{"formula": "TiCl3", "case": "sheet", "xc": "PBEsol+SOC", "maximum local spin moment [μB]": 0.819, "largest single-atom μ_orb (magnitude) [μB]": 0.021}
{"formula": "triclinic AgTiF6", "sg": "P-1, triclinic", "xc": "r2SCAN+D3(BJ)-ATM", "maximum local spin moment [μB]": 0.647}
{"formula": "CsH4AlO2F4", "sg": "C2/c", "case": "neutral H vacancy (site 2 of 2), 24-atom cell", "xc": "DFT-PBEsol", "remark": "doubtful: differences from other cells or methods may come from unequal k-meshes, smearings or other settings", "maximum local spin moment [μB]": 0.372}
{"formula": "monoclinic NbCrSr2O6", "sg": "C2/m, monoclinic", "xc": "DFT-r2SCAN", "remark": "not the ground state", "maximum local spin moment [μB]": 2.484}
{"formula": "rhombohedral SnMnTl2Cl6", "sg": "R-3, rhombohedral", "case": "(11-20) surface plane, 11.1 Å film", "xc": "DFT-HSE06", "remark": "not the ground state; doubtful: the result may have an error that comes from the set-up or the analysis", "maximum local spin moment [μB]": 4.570}
{"formula": "Mo2Y2O7 pyrochlore", "xc": "DFT-HSE06", "maximum local spin moment [μB]": 1.343}
{"formula": "HfIn2O5", "case": "(001) film, about 11 Å thick (on the ordered crystal's own axes), with V for the outermost In", "xc": "TASK", "maximum local spin moment [μB]": 1.933}
{"formula": "beta-CrRbCl3", "case": "(100) surface plane, 18.0 Å film", "xc": "DFT-r2SCAN", "remark": "not the ground state", "maximum local spin moment [μB]": 3.594}
{"formula": "rhombohedral CrRbF6", "sg": "R-3, rhombohedral", "case": "(11-20) surface plane, 3.8 Å film", "xc": "DFT-PBEsol", "maximum local spin moment [μB]": 0.816}
{"formula": "ε-HFeO2", "case": "(100) surface plane, 8.3 Å film", "xc": "DFT-r2SCAN", "maximum local spin moment [μB]": 4.173}
{"formula": "cubic AlCoVTi", "sg": "F-43m, cubic", "case": "(110) surface plane, 10.5 Å film", "xc": "DFT-PBEsol", "maximum local spin moment [μB]": 2.056}
{"formula": "rhombohedral OsBaF6", "sg": "R-3, rhombohedral", "case": "(11-20) surface plane, 7.5 Å film", "xc": "AM05", "maximum local spin moment [μB]": 1.424}
{"formula": "tetragonal AmOCl", "sg": "P4/nmm, tetragonal", "xc": "mBEEF", "maximum local spin moment [μB]": 6.138}
{"formula": "Ba3SrNb2O9", "sg": "P-3m1", "case": "Re substituting for Nb, 25% Re", "xc": "DFT-r2SCAN", "remark": "doubtful: differences from other cells or methods may come from unequal k-meshes, smearings or other settings", "maximum local spin moment [μB]": 0.974}
{"formula": "rhombohedral Bi2SrLi4", "sg": "R-3m, rhombohedral", "case": "neutral Bi-site vacancy, 49-atom cell", "xc": "DD-RSH-CAM", "maximum local spin moment [μB]": 0.026}
{"formula": "orthorhombic EuLiO2", "sg": "Pnma, orthorhombic", "case": "(100) surface plane, 11.3 Å film", "xc": "DFT-r2SCAN", "maximum local spin moment [μB]": 6.053}
{"formula": "monoclinic WLuO4", "sg": "P2/c, monoclinic", "case": "Re dopant on a W site, 1 in 4", "xc": "DFT-PBEsol", "remark": "doubtful: differences from other cells or methods may come from unequal k-meshes, smearings or other settings", "maximum local spin moment [μB]": 1.242}
{"formula": "orthorhombic ZrGd2O5", "sg": "Cmcm, orthorhombic", "case": "(001) surface plane, 10.9 Å film", "xc": "HSEsol", "maximum local spin moment [μB]": 6.912}
{"formula": "tetragonal VZr2Hf3N6", "sg": "P4mm, tetragonal", "xc": "DFT-HSE06", "remark": "not the ground state", "maximum local spin moment [μB]": 2.109}
{"formula": "monoclinic Ba5Sb4", "sg": "P2_1/c, monoclinic", "case": "S dopant on a Sb site (7-fold site), 1 in 16", "xc": "PBEsol+D3(BJ)", "remark": "doubtful: differences from other cells or methods may come from unequal k-meshes, smearings or other settings", "maximum local spin moment [μB]": 0.000}
{"formula": "Mn2IrGa", "sg": "P4/mmm", "xc": "BEEF-vdW", "remark": "not the ground state", "maximum local spin moment [μB]": 2.475}
{"formula": "orthorhombic CrScO3", "sg": "Pnma, orthorhombic", "case": "(001) surface plane, 7.5 Å film", "xc": "DFT-PBEsol", "remark": "not the ground state", "maximum local spin moment [μB]": 2.417}
{"formula": "triclinic Sr2SbSnP", "sg": "P-1, triclinic", "case": "Cd dopant on a Sb site, 1 in 6", "xc": "DFT-PBEsol", "remark": "doubtful: the result may have an error that comes from the set-up or the analysis", "maximum local spin moment [μB]": 0.029}
{"formula": "orthorhombic H2MnOCl2", "sg": "Pnma, orthorhombic", "xc": "DFT (LDA)", "maximum local spin moment [μB]": 4.798}
{"formula": "orthorhombic MnCaSrSe3", "sg": "Cmcm, orthorhombic", "xc": "r2SCAN+rVV10", "remark": "not the ground state", "maximum local spin moment [μB]": 4.325}
{"formula": "tetragonal Pt2MnTa", "sg": "I4/mmm, tetragonal", "case": "(100) surface plane, 3.9 Å film", "xc": "PBEsol+SOC", "maximum local spin moment [μB]": 3.908, "largest single-atom μ_orb (magnitude) [μB]": 0.026}
{"formula": "TiV2MoO10", "sg": "P4", "case": "neutral V vacancy, 28-atom cell", "xc": "PBEsol+SOC", "remark": "doubtful: differences from other cells or methods may come from unequal k-meshes, smearings or other settings", "maximum local spin moment [μB]": 0.451}
{"formula": "orthorhombic MoBr3", "sg": "Pmmn, orthorhombic", "xc": "DFT (LDA)", "maximum local spin moment [μB]": 1.687}
{"formula": "trigonal MnAgSe2", "sg": "P-3m1, trigonal", "case": "(10-10) surface plane, 9.8 Å film", "xc": "DFT-HSE06", "maximum local spin moment [μB]": 4.481}
{"formula": "LaVO3", "sg": "Pnma", "case": "Ce substituting for V, 1 in 8", "xc": "DFT-PBEsol", "remark": "not the ground state", "maximum local spin moment [μB]": 1.482}
{"formula": "monoclinic Fe3GaBa8Se4", "sg": "Cm, monoclinic", "xc": "DFT-HSE06", "maximum local spin moment [μB]": 3.101}
{"formula": "Ca2LaRuO6", "sg": "R-3", "xc": "DFT-PBEsol", "maximum local spin moment [μB]": 1.961, "50th-percentile optical transition energy [eV]": 5.441}